A substitutional F atom (FC) in C (carbon) in Fd-3m (charge -2, spin 1/2, about Cs symmetry, nucleus: F with 1 C at 1.31 Å, part of the defect, 1.97 Å from the atom with the most spin) was studied in DFT-HSE06 (remark: in a test radical the isotropic part was over 25% off the all-electron value), where its isotropic part of the fluorine-19 hyperfine coupling equals 111 MHz and its anisotropic ¹⁹F hyperfine constant b (A∥ = a + 2b) equals 113 MHz.
Zr on Ti's site in TiAl3 in I4/mmm was studied in DFT-r2SCAN (remark: not checked against measurements), where its solution energy of Zr relative to bulk Zr and bulk Ti equals -0.07 eV.